Compound, Space group, Method, Result
Rb2CuZnF6, "P4/mmm, No. 123", DFT-HSE06, sizes of the largest moments within atomic spheres (Cu) 0.86 μB
LaCoAsO6, "C2, No. 5", DFT-HSE06, sizes of the largest moments within atomic spheres (Co) 0.92 μB
Ba3PaF10, "Cmcm, No. 63", DFT-HSE06, sizes of the largest moments within atomic spheres (Pa) 0.80 μB
NiV3(PO4)6, "P1, No. 1", DFT-HSE06, sizes of the largest moments within atomic spheres (Ni) 0.96 μB
Ca2NiIrO6, "C2/m, No. 12", DFT-HSE06, sizes of the largest moments within atomic spheres (Ni) 1.69 μB; sizes of the largest moments within atomic spheres (Ir) 1.22 μB; sizes of the largest moments within atomic spheres (O) 0.20 μB
Co3Rh4O12, "Im-3, No. 204", DFT-HSE06, sizes of the largest moments within atomic spheres (Co) 1.76 μB; sizes of the largest moments within atomic spheres (Rh) 0.39 μB; sizes of the largest moments within atomic spheres (O) 0.11 μB
CdFe2I6Cl2, "P-3, No. 147", DFT-HSE06, sizes of the largest moments within atomic spheres (Fe) 3.77 μB; sizes of the largest moments within atomic spheres (Cl) 0.19 μB; sizes of the largest moments within atomic spheres (I) 0.10 μB
CuH2C10O4F12, P-1, DFT-HSE06, sizes of the largest moments within atomic spheres (Cu) 0.74 μB